Simulation summary

We ran r²SCAN on Y2Pt8B (Amm2) and found that its plasma frequency is 3.78 eV, its rms Fermi velocity is 4.79 ×10⁵ m/s, its resistivity times mean free path is 17.6 ×10⁻¹⁶ Ω m², its lowest plasma frequency is 2.77 eV, its highest plasma frequency is 4.88 eV and its resistivity times mean free path along best axis is 11.1 ×10⁻¹⁶ Ω m².
When Ta2Nb5Al (I4/mmm) is calculated with r²SCAN, the plasma frequency is 4.59 eV, the rms Fermi velocity is 3.47 ×10⁵ m/s, the resistivity times mean free path is 8.56 ×10⁻¹⁶ Ω m², the lowest plasma frequency is 3.81 eV, the highest plasma frequency is 4.94 eV and the resistivity times mean free path along best axis is 7.53 ×10⁻¹⁶ Ω m².
When BaCa2MgNi (P4/mmm) is calculated with r²SCAN, the plasma frequency is 2.96 eV, the rms Fermi velocity is 4.61 ×10⁵ m/s, the resistivity times mean free path is 27.2 ×10⁻¹⁶ Ω m², the lowest plasma frequency is 2.85 eV, the highest plasma frequency is 3.18 eV and the resistivity times mean free path along best axis is 23.5 ×10⁻¹⁶ Ω m².
When Ta2NiAl3 (R-3m) is calculated with r²SCAN, the plasma frequency is 3.53 eV, the rms Fermi velocity is 3.82 ×10⁵ m/s, the resistivity times mean free path is 16.1 ×10⁻¹⁶ Ω m², the lowest plasma frequency is 3.39 eV, the highest plasma frequency is 3.79 eV and the resistivity times mean free path along best axis is 15.0 ×10⁻¹⁶ Ω m².
We ran r²SCAN on PdAs4 (P2_1/c) and found that its plasma frequency is 3.95 eV, its rms Fermi velocity is 5.86 ×10⁵ m/s, its resistivity times mean free path is 19.5 ×10⁻¹⁶ Ω m², its lowest plasma frequency is 3.42 eV, its highest plasma frequency is 4.35 eV and its resistivity times mean free path along best axis is 15.8 ×10⁻¹⁶ Ω m².
We ran r²SCAN on Ba8Au2S (C2/m) and found that its plasma frequency is 1.47 eV, its rms Fermi velocity is 2.52 ×10⁵ m/s, its resistivity times mean free path is 61.7 ×10⁻¹⁶ Ω m², its lowest plasma frequency is 1.11 eV, its highest plasma frequency is 1.96 eV and its resistivity times mean free path along best axis is 36.0 ×10⁻¹⁶ Ω m².
When Ca2Ni3CuSn4 (P-4m2) is calculated with r²SCAN, the plasma frequency is 4.85 eV, the rms Fermi velocity is 6.09 ×10⁵ m/s, the resistivity times mean free path is 13.4 ×10⁻¹⁶ Ω m², the lowest plasma frequency is 4.04 eV, the highest plasma frequency is 5.20 eV and the resistivity times mean free path along best axis is 11.0 ×10⁻¹⁶ Ω m².
We ran r²SCAN on BaMg2Ga3 (Cmcm) and found that its plasma frequency is 3.24 eV, its rms Fermi velocity is 5.07 ×10⁵ m/s, its resistivity times mean free path is 26.2 ×10⁻¹⁶ Ω m², its lowest plasma frequency is 2.65 eV, its highest plasma frequency is 3.90 eV and its resistivity times mean free path along best axis is 19.8 ×10⁻¹⁶ Ω m².
When MgPd14Ga (P4/mmm) is calculated with r²SCAN, the plasma frequency is 4.46 eV, the rms Fermi velocity is 3.32 ×10⁵ m/s, the resistivity times mean free path is 9.72 ×10⁻¹⁶ Ω m², the lowest plasma frequency is 4.06 eV, the highest plasma frequency is 4.66 eV and the resistivity times mean free path along best axis is 9.11 ×10⁻¹⁶ Ω m².
When V3Cr3As2 (R32) is calculated with r²SCAN, the plasma frequency is 4.04 eV, the rms Fermi velocity is 3.66 ×10⁵ m/s, the resistivity times mean free path is 11.2 ×10⁻¹⁶ Ω m², the lowest plasma frequency is 4.02 eV, the highest plasma frequency is 4.08 eV and the resistivity times mean free path along best axis is 11.0 ×10⁻¹⁶ Ω m².
When YAu2Si (Pnma) is calculated with r²SCAN, the plasma frequency is 3.58 eV, the rms Fermi velocity is 5.62 ×10⁵ m/s, the resistivity times mean free path is 22.3 ×10⁻¹⁶ Ω m², the lowest plasma frequency is 2.94 eV, the highest plasma frequency is 4.56 eV and the resistivity times mean free path along best axis is 13.2 ×10⁻¹⁶ Ω m².
When MgHf6Rh5 (Immm) is calculated with r²SCAN, the plasma frequency is 3.01 eV, the rms Fermi velocity is 3.27 ×10⁵ m/s, the resistivity times mean free path is 19.0 ×10⁻¹⁶ Ω m², the lowest plasma frequency is 2.39 eV, the highest plasma frequency is 3.34 eV and the resistivity times mean free path along best axis is 16.1 ×10⁻¹⁶ Ω m².